At the HSE06 level, KAcMnWO₆ (Pc) shows a ΔEf of -2.50 eV per atom.
According to r2SCANh, CuZn26O27 (I4/mmm) has a ΔEf of -1.53 eV per atom.
At the r²SCAN level, Ni₂Pt (P4/mmm) shows a ΔEf of 0.00 eV per atom.
According to r2SCAN+U, TaMo₂O₆ (P4₂nm) has a ΔEf of -2.48 eV per atom.
According to r2SCAN+U, Ag₁₁V₁₂O₃₆ (C2) has a ΔEf of -1.74 eV per atom.
At the r2SCAN+rVV10 level, BaTeI (Immm) shows a ΔEf of -1.75 eV per atom.
According to r²SCAN, MnFe₄Co₂Al (Pmma) has a ΔEf of -0.20 eV per atom.
At the r2SCAN+rVV10 level, SnGe₈As (R3̄m) shows a ΔEf of 0.00 eV per atom.